chalcopyrite AgGaS2 [#122] (+1% biaxial strain in the (001) plane) was studied in HSE06@PBE, where its computed energy band gap equals 2.12 eV. Experiment gives unstrained AgGaS2 (chalcopyrite, I-42d) a band gap of 2.75 eV.
Within MACE-MPA-0 (machine-learned potential), tetragonal TaCo2Al [#123] (remark: doubtful: it relaxed to a cell whose proportions differ from the given one's by over 8%; without LO-TO splitting) is found to have a top zone-centre optical mode of 311 1/cm.
A sheet of FeSe (-1% biaxial strain in its plane) was studied in PBEsol (remark: doubtful), where its average nearest-neighbor distance ⟨d_NN⟩ equals 2.274 Å, its z_max − z_min of the atomic positions equals 2.803 Å, its shortest Fe nearest-neighbour distance equals 2.274 Å and its longest center-to-vertex distance in the Fe coordination polyhedron equals 2.533 Å.
rhombohedral GaScAl2O6 [#146] was studied in LDA, where its CBM effective mass equals 0.45 m₀.
Within PBE, tetragonal LaScAl2O6 [#123] (at 15 GPa) is found to have an a-axis length of 3.652 Å, a unit-cell edge length c of 7.285 Å, a density ρ of 5.706 g/cm³, an average nearest-neighbor distance ⟨d_NN⟩ of 1.958 Å, a shortest Sc nearest-neighbour distance of 2.520 Å and a longest center-to-vertex distance in the Sc coordination polyhedron of 2.582 Å.
NbMoO4 [Pmn21] was studied in PET-MAD-S 1.6 (machine-learned potential) (remark: without LO-TO splitting), where its top zone-centre optical mode equals 686 1/cm.
Within PBE, cubic Sr2FeOsO6 [#225] (+3% biaxial strain in the (111) plane) (remark: doubtful) is found to have a near-Fermi-level density of states (DOS, window half-width ≈ 0.2 eV) of 0.547 states/eV per atom, an energy relative to the unstrained structure of 16.03 meV per atom and a ⟨σ_∥⟩ (tension positive) of 7.076 GPa.
Within PBEsol, monoclinic HfMoO5 [#6] is found to have an a-axis length of 3.921 Å, a unit-cell parameter b of 3.759 Å, a unit-cell edge length c of 6.460 Å, a density ρ of 6.247 g/cm³ and an average nearest-neighbor distance ⟨d_NN⟩ of 1.877 Å.
Within PBE, hexagonal WMoCo6 [#187] (+1.6% biaxial strain in the (11-20) plane, other dimensions held) is found to have an average nearest-neighbor distance ⟨d_NN⟩ of 2.510 Å, a shortest Co nearest-neighbour distance of 2.481 Å and a longest center-to-vertex distance in the Co coordination polyhedron of 2.658 Å.
Within PBE+D3(BJ), hexagonal SbNbP2Cl2 [#187] is found to have a computed energy band gap of 0.00 eV.
Within PBEsol, monoclinic NaLi2F3 [#10] (+0.5% biaxial strain in the (010) plane) (remark: doubtful) is found to have a direction-averaged hole mass m_h (harmonic mean) of 2.598 m₀.
tetragonal SnSiO4 [#88] was studied in rigid-ion Morse (force field), where its average volume per atom equals 10.1 Å³/atom.